amorphous-phase InGaZnO4, Ga atom (neighbours O at 1.84, 1.84 and 1.86 Å; nearest metal Zn at 2.80 Å; 1.63 Å from the defect) with the most spin in its sphere at an O vacancy (charge +1; the missing O was bonded to 2 Ga and 2 Zn; nearest metals Ga at 1.6 Å, Zn at 1.9 Å, Zn at 2.4 Å, Ga at 2.4 Å and Zn at 3.5 Å)
functional: DFT-r2SCAN
remark: not checked against measurements; a learned potential made the glass; this method's Ga and In couplings were 30 to 70% too small in two measured radicals; the isotropic part lacks core polarization; this form is never the stable one in HSE06
isotropic ⁶⁹Ga hyperfine coupling: 1094 MHz
principal ⁶⁹Ga hyperfine value (smallest in size): 1032 MHz
principal ⁶⁹Ga hyperfine value (middle in size): 1036 MHz
principal ⁶⁹Ga hyperfine value (largest in size): 1214 MHz

amorphous In-Ga-Zn oxide (In:Ga:Zn = 1:3:6), Ga atom (neighbours O at 1.81, 1.82 and 1.93 Å; nearest metal Ga at 2.65 Å; 1.89 Å from the defect) with the most spin in its sphere at an O vacancy holding one H (charge 0; as H on metal; the missing O was bonded to 1 In, 2 Ga and 1 Zn; nearest metals Ga at 1.7 Å, Ga at 1.9 Å, Zn at 1.9 Å, In at 2.6 Å and Ga at 3.2 Å)
functional: LAK on r2SCAN geometries
remark: not checked against measurements; a learned potential made the glass; the isotropic part lacks core polarization; this form is never the stable one in HSE06
isotropic ⁶⁹Ga hyperfine coupling: 1059 MHz
principal ⁶⁹Ga hyperfine value (smallest in size): 993 MHz
principal ⁶⁹Ga hyperfine value (middle in size): 999 MHz
principal ⁶⁹Ga hyperfine value (largest in size): 1185 MHz

amorphous In-Ga-Zn oxide (In:Ga:Zn = 2:1:3), Ga atom (neighbours O at 1.78, 1.84 and 1.91 Å; nearest metal In at 3.01 Å; 2.72 Å from the defect) with the most spin in its sphere at an O vacancy (charge +1; the missing O was bonded to 2 In, 1 Ga and 1 Zn; nearest metals In at 2.4 Å, In at 2.4 Å, Zn at 2.5 Å, Ga at 2.7 Å and Ga at 3.2 Å)
functional: LAK on r2SCAN geometries
remark: not checked against measurements; a learned potential made the glass; it may ionize in a larger cell; the isotropic part lacks core polarization; this form is never the stable one in HSE06
isotropic ⁶⁹Ga hyperfine coupling: 850 MHz
principal ⁶⁹Ga hyperfine value (smallest in size): 800 MHz
principal ⁶⁹Ga hyperfine value (middle in size): 807 MHz
principal ⁶⁹Ga hyperfine value (largest in size): 944 MHz

amorphous In-Ga oxide (In:Ga = 1:5), Ga atom (neighbours O at 1.83, 1.87, 1.87 and 1.88 Å; nearest metal Ga at 3.01 Å; 4.72 Å from the defect) at an O vacancy (charge +1; the missing O was bonded to 1 In and 2 Ga; nearest metals In at 2.0 Å, Ga at 2.0 Å, Ga at 3.1 Å, Ga at 3.1 Å and Ga at 3.5 Å)
functional: HSE06 on r2SCAN geometries
remark: not checked against measurements; a learned potential made the glass; this method's Ga and In couplings were 30 to 70% too small in two measured radicals; the isotropic part lacks core polarization; this form is never the stable one in HSE06
isotropic ⁶⁹Ga hyperfine coupling: 134 MHz
principal ⁶⁹Ga hyperfine value (smallest in size): 129 MHz
principal ⁶⁹Ga hyperfine value (middle in size): 130 MHz
principal ⁶⁹Ga hyperfine value (largest in size): 142 MHz

amorphous Ga-Zn oxide (Ga:Zn = 2:1), Ga atom (neighbours O at 1.84, 1.86, 1.96 and 1.99 Å; nearest metal Zn at 2.58 Å; 1.98 Å from the defect) at an O vacancy (charge +1; the missing O was bonded to 1 Ga and 2 Zn; nearest metals Zn at 1.5 Å, Ga at 2.0 Å, Zn at 2.8 Å, Ga at 3.0 Å and Zn at 3.1 Å)
functional: DFT-r2SCAN
remark: not checked against measurements; a learned potential made the glass; this method's Ga and In couplings were 30 to 70% too small in two measured radicals; the isotropic part lacks core polarization; this form is never the stable one in HSE06
isotropic ⁶⁹Ga hyperfine coupling: 645 MHz
principal ⁶⁹Ga hyperfine value (smallest in size): 597 MHz
principal ⁶⁹Ga hyperfine value (middle in size): 598 MHz
principal ⁶⁹Ga hyperfine value (largest in size): 741 MHz

a-In–Ga–Zn–O with cation ratio In:Ga:Zn = 3:1:2, Ga atom (neighbours O at 1.78, 1.86 and 1.88 Å; nearest metal Zn at 2.68 Å; 1.92 Å from the defect) with the most spin in its sphere at an O vacancy (charge +1; the missing O was bonded to 1 In, 1 Ga and 2 Zn; nearest metals Ga at 1.9 Å, Zn at 2.0 Å, Zn at 2.4 Å, In at 2.6 Å and In at 3.4 Å)
functional: HSE06 on r2SCAN geometries
remark: not checked against measurements; a learned potential made the glass; this method's Ga and In couplings were 30 to 70% too small in two measured radicals; the isotropic part lacks core polarization; this form is never the stable one in HSE06
isotropic ⁶⁹Ga hyperfine coupling: 944 MHz
principal ⁶⁹Ga hyperfine value (smallest in size): 883 MHz
principal ⁶⁹Ga hyperfine value (middle in size): 891 MHz
principal ⁶⁹Ga hyperfine value (largest in size): 1058 MHz

amorphous-phase Ga2O3, Ga atom (neighbours O at 1.88, 1.90, 1.95 and 2.08 Å; H at 1.59 Å; nearest metal Ga at 2.94 Å; 1.59 Å from the defect) at an O vacancy holding one H (charge 0; as H on metal; the missing O was bonded to 3 Ga; nearest metals Ga at 1.7 Å, Ga at 1.9 Å, Ga at 2.1 Å, Ga at 2.8 Å and Ga at 3.1 Å)
functional: DFT-r2SCAN
remark: not checked against measurements; a learned potential made the glass; this method's Ga and In couplings were 30 to 70% too small in two measured radicals; the isotropic part lacks core polarization; this form is never the stable one in HSE06
isotropic ⁶⁹Ga hyperfine coupling: 165 MHz
principal ⁶⁹Ga hyperfine value (smallest in size): 159 MHz
principal ⁶⁹Ga hyperfine value (middle in size): 159 MHz
principal ⁶⁹Ga hyperfine value (largest in size): 177 MHz

a-In–Ga–Zn–O with cation ratio In:Ga:Zn = 1:4:1, Ga atom (neighbours O at 1.84, 1.84, 1.89 and 2.08 Å; nearest metal Ga at 2.89 Å; 2.14 Å from the defect) at an O vacancy (charge +1; the missing O was bonded to 1 In, 1 Ga and 1 Zn; nearest metals In at 2.0 Å, Ga at 2.1 Å, Zn at 2.2 Å, Ga at 3.3 Å and Ga at 3.7 Å)
functional: DFT-r2SCAN
remark: not checked against measurements; a learned potential made the glass; this method's Ga and In couplings were 30 to 70% too small in two measured radicals; the isotropic part lacks core polarization; this form is never the stable one in HSE06
isotropic ⁶⁹Ga hyperfine coupling: 165 MHz
principal ⁶⁹Ga hyperfine value (smallest in size): 152 MHz
principal ⁶⁹Ga hyperfine value (middle in size): 154 MHz
principal ⁶⁹Ga hyperfine value (largest in size): 188 MHz

amorphous ternary oxide containing gallium and zinc in a mole ratio of 5 to 1, Ga atom (neighbours O at 1.79, 1.84 and 1.90 Å; nearest metal Ga at 2.66 Å; 2.11 Å from the defect) with the most spin in its sphere at an O vacancy (charge +1; the missing O was bonded to 3 Ga; nearest metals Ga at 1.9 Å, Ga at 2.1 Å, Ga at 2.4 Å, Ga at 2.4 Å and Ga at 3.2 Å)
functional: DFT-r2SCAN
remark: not checked against measurements; a learned potential made the glass; this method's Ga and In couplings were 30 to 70% too small in two measured radicals; the isotropic part lacks core polarization; this form is never the stable one in HSE06
isotropic ⁶⁹Ga hyperfine coupling: 1086 MHz
principal ⁶⁹Ga hyperfine value (smallest in size): 1019 MHz
principal ⁶⁹Ga hyperfine value (middle in size): 1022 MHz
principal ⁶⁹Ga hyperfine value (largest in size): 1215 MHz

a-In–Ga–Zn–O with cation ratio In:Ga:Zn = 3:2:1, Ga atom (neighbours O at 1.84, 1.86, 1.88 and 1.91 Å; H at 1.91 Å; nearest metal Zn at 2.87 Å; 1.91 Å from the defect) at interstitial H (charge 0; as H on metal; nearest metals Ga at 1.9 Å, In at 2.4 Å, In at 2.5 Å, In at 2.6 Å and Ga at 2.9 Å)
functional: HSE06 on r2SCAN geometries
remark: a learned potential made the glass; this method's Ga and In couplings were 30 to 70% too small in two measured radicals; the isotropic part lacks core polarization; this form is never the stable one in HSE06
isotropic ⁶⁹Ga hyperfine coupling: -213 MHz
principal ⁶⁹Ga hyperfine value (smallest in size): -193 MHz
principal ⁶⁹Ga hyperfine value (middle in size): -222 MHz
principal ⁶⁹Ga hyperfine value (largest in size): -224 MHz

amorphous ternary oxide containing gallium and zinc in a mole ratio of 1 to 2, Ga atom (neighbours O at 1.83, 1.85, 1.87 and 1.87 Å; nearest metal Zn at 2.82 Å; 4.46 Å from the defect) at an O vacancy (charge +1; the missing O was bonded to 1 Ga and 3 Zn; nearest metals Ga at 1.6 Å, Zn at 2.0 Å, Zn at 2.2 Å, Zn at 2.3 Å and Zn at 3.2 Å)
functional: HSE06 on r2SCAN geometries
remark: not checked against measurements; a learned potential made the glass; this method's Ga and In couplings were 30 to 70% too small in two measured radicals; the isotropic part lacks core polarization; this form is never the stable one in HSE06
isotropic ⁶⁹Ga hyperfine coupling: 69.0 MHz
principal ⁶⁹Ga hyperfine value (smallest in size): 65.9 MHz
principal ⁶⁹Ga hyperfine value (middle in size): 66.0 MHz
principal ⁶⁹Ga hyperfine value (largest in size): 75.1 MHz

amorphous ternary oxide containing indium and gallium in a mole ratio of 1 to 2, Ga atom (neighbours O at 1.81, 1.83 and 1.84 Å; nearest metal In at 2.81 Å; 2.96 Å from the defect) at an O vacancy holding one H (charge 0; as H on metal; the missing O was bonded to 3 In and 1 Ga; nearest metals Ga at 1.8 Å, In at 2.2 Å, In at 2.4 Å, In at 2.8 Å and Ga at 3.0 Å)
functional: LAK on r2SCAN geometries
remark: not checked against measurements; a learned potential made the glass; the isotropic part lacks core polarization; this form is never the stable one in HSE06
isotropic ⁶⁹Ga hyperfine coupling: 976 MHz
principal ⁶⁹Ga hyperfine value (smallest in size): 911 MHz
principal ⁶⁹Ga hyperfine value (middle in size): 913 MHz
principal ⁶⁹Ga hyperfine value (largest in size): 1103 MHz